With r2SCAN, we obtain for VGe$_{2}$ on a Si(001) substrate an energy per unit interface area of 1.09 J m-2.
With r2SCAN, we obtain for TiAl on an In$_{2}$AsP(001) substrate an energy per unit interface area of 0.134 J m-2.
Calculations on YAs on Ge(111) with r2SCAN yield an energy per unit interface area of 0.230 J m-2.
Calculations on Ga on a ZnS(110) substrate with r2SCAN yield an energy per unit interface area of 0.383 J m-2.
With r2SCAN, we obtain for Cr on a ZnS(110) substrate an energy per unit interface area of 1.71 J m-2.
With r2SCAN, we obtain for Tl on a BeTe(110) substrate an energy per unit interface area of 0.189 J m-2.
With r2SCAN, we obtain for Ti$_{5}$Si$_{3}$ on a CdSe(10$\bar{1}$0) substrate an energy per unit interface area of 0.450 J m-2.
Calculations on CoSi$_{2}$ on a Si(001) substrate with r2SCAN yield an energy per unit interface area of 1.25 J m-2.
With r2SCAN, we obtain for Be on a SiGe(001) substrate an energy per unit interface area of 1.61 J m-2.
Calculations on LaGe on a Si(111) substrate with r2SCAN yield an energy per unit interface area of 0.235 J m-2.
Calculations on Y$_{3}$Ge$_{5}$ on an InAlP$_{2}$(001) substrate with r2SCAN yield an energy per unit interface area of -0.291 J m-2.
With r2SCAN, we obtain for Mo$_{3}$Ge on a Si(111) substrate an energy per unit interface area of 0.823 J m-2.
With r2SCAN, we obtain for PdCoO$_{2}$ on an InAs(001) substrate an energy per unit interface area of -1.66 J m-2.
Calculations on Hf$_{3}$Si$_{2}$ on an In$_{2}$AsP(110) substrate with r2SCAN yield an energy per unit interface area of 0.516 J m-2.
With r2SCAN, we obtain for Ti on a Ga$_{2}$AsSb(110) substrate an energy per unit interface area of -0.816 J m-2.
Calculations on NiSi2 on Si(111) with r2SCAN yield an energy per unit interface area of 0.350 J m-2.
With r2SCAN, we obtain for CoSi$_{2}$ on an InAs(001) substrate an energy per unit interface area of 1.61 J m-2.
Calculations on Lu$_{5}$Si$_{3}$ on a SiGe(001) substrate with r2SCAN yield an energy per unit interface area of 0.616 J m-2.
With r2SCAN, we obtain for NiSb on GaP(001) an energy per unit interface area of 1.01 J m-2.
Calculations on HfSi on a ZnS(001) substrate with r2SCAN yield an energy per unit interface area of -0.225 J m-2.
With r2SCAN, we obtain for AuGa$_{2}$ on a CdSe(000$\bar{1}$) substrate an energy per unit interface area of 0.275 J m-2.
Calculations on Ni2Si on Si(001) with r2SCAN yield an energy per unit interface area of 1.13 J m-2.
With r2SCAN, we obtain for Sn on a SiGe(001) substrate an energy per unit interface area of 0.449 J m-2.
With r2SCAN, we obtain for Y on a GaP(001) substrate an energy per unit interface area of -3.40 J m-2.
Calculations on WC on a GaP(001) substrate with r2SCAN yield an energy per unit interface area of 2.48 J m-2.
Calculations on the Au/Ir interface with r2SCAN yield a specific interface energy σ$_{int}$ of 1.03 J m-2 and a W$_{sep}$ of 2.36 J m-2.
With r2SCAN, we obtain for PtSi on a ZnS(110) substrate an energy per unit interface area of 0.969 J m-2.
Calculations on Pd2Si on GaAs(110) with r2SCAN yield an energy per unit interface area of 1.03 J m-2.
Calculations on Zr on a Ga$_{2}$AsP(110) substrate with r2SCAN yield an energy per unit interface area of -2.10 J m-2.
With r2SCAN, we obtain for V$_{3}$Ge on a Si(001) substrate an energy per unit interface area of 0.974 J m-2.
With r2SCAN, we obtain for CoSi on GaP(001) an energy per unit interface area of 1.83 J m-2.
With r2SCAN, we obtain for Ti$_{2}$AlC on a ZnTe(001) substrate an energy per unit interface area of -0.0208 J m-2.